Calculated properties

Within r2SCAN with semicore states, a Ga atom (bonded to 4 O at 1.80 to 1.87 Å) in amorphous InGaZnO4 with a low mass density of 5.53 g cm⁻³ (quenched structure 3, no defects) (remark: such values missed their lab check; a learned potential made the glass) is found to have a ⁷¹Ga NMR quadrupolar coupling parameter C_Q of 15.1 MHz.